Calculated properties

Q: What does DFT (PBEsol) give for O3-type NaCrO2 (on the lattice of NaNiO2)?
A: The largest local spin magnetic moment μ_spin is 2.813 μ_B.

Task: estimate the PBE+U result for SrCaNi4O8 (Pmmn).
Answer: largest local spin magnetic moment μ_spin 1.490 μ_B

Q: What does r2SCAN meta-GGA give for cubic perovskite LaCoO3 (at 2.5 GPa) (remark: doubtful)?
A: The largest local spin magnetic moment μ_spin is 1.522 μ_B.

Q: What does HSE06 hybrid DFT give for orthorhombic RuFeCTe (Pmn2_1, no. 31)?
A: The largest local spin magnetic moment μ_spin is 2.575 μ_B.

Q: What does revPBE give for hexagonal CoSe (P6_3/mmc, no. 194) (remark: doubtful)?
A: The largest local spin magnetic moment μ_spin is 0.300 μ_B.

Task: estimate the r2SCAN meta-GGA result for Y4Mn9O17 (P1).
Answer: largest local spin magnetic moment μ_spin 4.480 μ_B

Q: What does HSE06 hybrid DFT give for tetragonal Sr2RuNbO6 (P4/mbm, no. 127)?
A: The largest local spin magnetic moment μ_spin is 0.863 μ_B.

Q: What does HSE06 hybrid DFT give for monoclinic FeTaO4 (C2/m, no. 12)?
A: The largest local spin magnetic moment μ_spin is 4.244 μ_B.
As measured, FeTaO4 (P42/mnm) has an ordered moment of 2.96 μB (for Fe, 77 K).